{"compound": "AlSc2N3", "space_group": "C2/c", "system": "(010) slab, 9.3 Å thin film", "method": "PBEsol", "calculated E_g (direct) [eV]": 1.149}
{"compound": "Mo3ZrTe8", "space_group": "Pm", "method": "rVV10", "volume per atom [Å3/atom]": 27.2}
{"compound": "ordered Hf0.5Ti0.5O2", "space_group": "P2_12_12", "system": "(010) slab, 10.1 Å thin film", "method": "r²SCAN", "calculated E_g (direct) [eV]": 3.242}
{"compound": "SnSi3Ge3C", "space_group": "Cm", "method": "r²SCAN", "calculated energy gap [eV]": 0.00}